Calculated properties

compound, system, functional, remark, energy of the molecule beside the bond before it reacts (relative to the free gas and the empty glass) [eV]
"amorphous Si44O66 (SiOₓ, x = 1.5)", "reaction Si-O + H2 → Si-H + H-O of one molecule with one Si-O bond, at one 1.6 Å bond picked as typical, with the attacked Si bonded to 4 O, and the leaving O to 2 Si at an angle of 156° to the bond", rev-vdW-DF2 on r2SCAN+rVV10 geometries, not checked against measurements; the glass is a bond-switching model, 0.25
non-crystalline GeO2, "reaction Ge-O + NH3 → Ge-NH2 + H-O of one molecule with one Ge-O bond, at one 1.77 Å bond picked for a low transition state, with the attacked Ge bonded to 4 O, and the leaving O to 2 Ge at an angle of 114° to the bond", r2SCAN on r2SCAN+rVV10 geometries, not checked against measurements; a learned potential made the glass, -0.47
non-crystalline GeSe, "reaction Ge-Se + HCl → Ge-Cl + H-Se of one molecule with one Ge-Se bond, at one 2.4 Å bond picked as typical, with the attacked Ge bonded to 4 Se, and the leaving Se to 2 Ge at an angle of 98° to the bond", r2SCAN on r2SCAN+rVV10 geometries, not checked against measurements; a learned potential made the glass, 0.41
amorphous SiOCN with 11% H (modelled as Si40O40N18C10H14), "reaction Si-O + HBr → Si-Br + H-O of one molecule with one Si-O bond, at one 1.64 Å bond picked as typical, with the attacked Si bonded to 2 O and 2 C, and the leaving O to 2 Si at an angle of 120° to the bond", rev-vdW-DF2 on r2SCAN+rVV10 geometries, not checked against measurements; the glass is a bond-switching model, 1.01
Si30C10O55H30 supercell representing OSG (SiCOH) with 1 terminal methyl per 3 Si, "reaction Si-O + H2S → Si-SH + H-O of one molecule with one Si-O bond, at one 1.62 Å bond picked for a low transition state, with the attacked Si bonded to 4 O, and the leaving O to 2 Si at an angle of 122° to the bond", r2SCAN+rVV10, not checked against measurements; the glass is a bond-switching model, -0.44
hydrogenated amorphous carbon (a-C:H) with 36% H (modelled as C96H54), "reaction C-C + HBr → C-Br + H-C of one molecule with one C-C bond, at one 1.58 Å bond picked as typical, with the attacked C bonded to 2 H and 2 C, and the leaving C to 1 H and 3 C at angles of 101°, 106° and 113° to the bond", rev-vdW-DF2 on r2SCAN+rVV10 geometries, not checked against measurements; the glass is a bond-switching model, 0.82
hydrogenated amorphous silicon carbon nitride (SiCN:H) with 21 at.% H (model composition Si46N32C26H28), "reaction Si-H + HCl → Si-Cl + H2 of one molecule with one Si-H bond, at one 1.49 Å bond picked for a low transition state, with the attacked Si bonded to 1 H and 3 C, and the leaving H to 1 Si", r2SCAN on r2SCAN+rVV10 geometries, not checked against measurements; the glass is a bond-switching model; this glass's gap and easiest reactions may be those of defects, 0.05
non-crystalline SnO2, "reaction Sn-O + H2 → Sn-H + H-O of one molecule with one Sn-O bond, at one 2.03 Å bond picked as typical, with the attacked Sn bonded to 6 O, and the leaving O to 3 Sn at angles of 107° and 127° to the bond", r2SCAN on r2SCAN+rVV10 geometries, not checked against measurements; a learned potential made the glass; the search is unsure in glasses with a metal, 0.48
non-crystalline ZnSnO3, "reaction Zn-O + H2O → Zn-OH + H-O of one molecule with one Zn-O bond, at one 2.01 Å bond picked for a low transition state, with the attacked Zn bonded to 4 O, and the leaving O to 2 Sn and 1 Zn at angles of 98° and 132° to the bond", r2SCAN on r2SCAN+rVV10 geometries, not checked against measurements; a learned potential made the glass; other bonds change too; the search is unsure in glasses with a metal; includes a lasting rearrangement of the glass, -0.27
non-crystalline Si4O5N2, "reaction Si-N + HBr → Si-Br + H-N of one molecule with one Si-N bond, at one 1.75 Å bond picked for a low product, with the attacked Si bonded to 2 O and 2 N, and the leaving N to 3 Si at angles of 88° and 137° to the bond", PBE0-D3(BJ) on r2SCAN+rVV10 geometries, not checked against measurements; a learned potential made the glass, -0.31
non-crystalline Hf2Si2O5N2, "reaction Hf-O + H2 → Hf-H + H-O of one molecule with one Hf-O bond, at one 2.11 Å bond picked as typical, with the attacked Hf bonded to 4 O and 2 N, and the leaving O to 1 Si and 2 Hf at angles of 97° and 100° to the bond", r2SCAN+rVV10, not checked against measurements; a learned potential made the glass; other bonds change too; the search is unsure in glasses with a metal, 0.33
hydrogen-free a-SiOC containing 9 at.% carbon (Si42C10O64 cell), "reaction Si-O + CH3OH → Si-OCH3 + H-O of one molecule with one Si-O bond, at one 1.67 Å bond picked for a low transition state, with the attacked Si bonded to 4 O, and the leaving O to 2 Si at an angle of 158° to the bond", r2SCAN+rVV10, not checked against measurements; the glass is a bond-switching model; other bonds change too, -1.14
organosilicate glass (SiCOH) with one methyl group to each Si (modelled as Si22C22O33H66), "reaction Si-O + CH3OH → Si-OCH3 + H-O of one molecule with one Si-O bond, at one 1.62 Å bond picked as typical, with the attacked Si bonded to 3 O and 1 C, and the leaving O to 2 Si at an angle of 132° to the bond", r2SCAN+rVV10, not checked against measurements; the glass is a bond-switching model, -0.56
hydrogenated amorphous silicon carbide (SiC:H) with 42% H (modelled as Si40C44H60), "reaction Si-C + HBr → Si-Br + H-C of one molecule with one Si-C bond, at one 1.88 Å bond picked as typical, with the attacked Si bonded to 3 C and 1 Si, and the leaving C to 2 H and 2 Si at angles of 101°, 113° and 116° to the bond", r2SCAN on r2SCAN+rVV10 geometries, not checked against measurements; the glass is a bond-switching model, 2.02
non-crystalline InGaZnO4, "reaction In-O + NH3 → In-NH2 + H-O of one molecule with one In-O bond, at one 2.09 Å bond picked for a low transition state, with the attacked In bonded to 5 O, and the leaving O to 1 Zn and 2 In at angles of 93° and 132° to the bond", r2SCAN on r2SCAN+rVV10 geometries, not checked against measurements; a learned potential made the glass; other bonds change too; the search is unsure in glasses with a metal; includes a lasting rearrangement of the glass, 0.29
amorphous SiO2 with one OH group to six Si (modelled as Si36O75H6), "reaction Si-OH + H2S → Si-SH + H2O of one molecule with one Si-OH bond, at one 1.62 Å bond picked as typical, with the attacked Si bonded to 4 O, and the leaving O to 1 H and 1 Si at an angle of 114° to the bond", r2SCAN+rVV10, not checked against measurements; the glass is a bond-switching model, -0.51
non-crystalline TiO2, "reaction Ti-O + CH3OH → Ti-OCH3 + H-O of one molecule with one Ti-O bond, at one 1.96 Å bond picked as typical, with the attacked Ti bonded to 6 O, and the leaving O to 3 Ti at angles of 99° and 102° to the bond", r2SCAN+rVV10, not checked against measurements; a learned potential made the glass; other bonds change too; the search is unsure in glasses with a metal, 0.00
non-crystalline GeSe2, "reaction Ge-Se + NH3 → Ge-NH2 + H-Se of one molecule with one Ge-Se bond, at one 2.37 Å bond picked for a low transition state, with the attacked Ge bonded to 4 Se, and the leaving Se to 2 Ge at an angle of 101° to the bond", PBE0-D3(BJ) on r2SCAN+rVV10 geometries, not checked against measurements; a learned potential made the glass, -0.43
non-crystalline Ga2O3, "reaction Ga-O + H2 → Ga-H + H-O of one molecule with one Ga-O bond, at one 1.78 Å bond picked for a low transition state and for a low product, with the attacked Ga bonded to 4 O, and the leaving O to 2 Ga at an angle of 140° to the bond", r2SCAN on r2SCAN+rVV10 geometries, not checked against measurements; a learned potential made the glass; the search is unsure in glasses with a metal, 0.34
amorphous Si2N2O, "reaction Si-O + CH3OH → Si-OCH3 + H-O of one molecule with one Si-O bond, at one 1.64 Å bond picked as typical, with the attacked Si bonded to 1 O and 3 N, and the leaving O to 2 Si at an angle of 128° to the bond", rev-vdW-DF2 on r2SCAN+rVV10 geometries, not checked against measurements; a learned potential made the glass; other bonds change too, 0.65
amorphous La2Si2O7, "reaction La-O + NH3 → La-NH2 + H-O of one molecule with one La-O bond, at one 2.68 Å bond picked as typical, with the attacked La bonded to 7 O, and the leaving O to 1 Si and 3 La at angles of 88°, 102° and 105° to the bond", rev-vdW-DF2 on r2SCAN+rVV10 geometries, not checked against measurements; a learned potential made the glass; other bonds change too; the search is unsure in glasses with a metal; includes a lasting rearrangement of the glass, 1.02
"Si28B6P4O75 glass (a borophosphosilicate with Si, B and P in the atomic proportions 14:3:2)", "reaction P-O + HBr → P-Br + H-O of one molecule with one P-O bond, at one 1.56 Å bond picked as typical, with the attacked P bonded to 4 O, and the leaving O to 1 P and 1 Si at an angle of 138° to the bond", r2SCAN+rVV10, not checked against measurements; the glass is a bond-switching model, -0.54
amorphous HfAl2O5, "reaction Hf-O + NH3 → Hf-NH2 + H-O of one molecule with one Hf-O bond, at one 3.89 Å bond picked for a low transition state, with the attacked Hf bonded to 6 O, and the leaving O to 1 Al and 2 Hf at angles of 64°, 67° and 134° to the bond", r2SCAN+rVV10, not checked against measurements; a learned potential made the glass; other bonds change too; the search is unsure in glasses with a metal; counted from a lower form of the glass, -0.60
non-crystalline GeS2, "reaction Ge-S + NH3 → Ge-NH2 + H-S of one molecule with one Ge-S bond, at one 2.42 Å bond picked for a low product, with the attacked Ge bonded to 2 S, and the leaving S to 2 Ge at an angle of 89° to the bond", PBE0-D3(BJ) on r2SCAN+rVV10 geometries, not checked against measurements; a learned potential made the glass; includes a lasting rearrangement of the glass, -0.56